Computed values

r2SCAN+rVV10 gives Rb4SnSiTe6 (P1) a computed smallest direct band-gap energy Eg,dir of 1.48 eV and a computed fundamental gap including spin–orbit effects of 1.27 eV.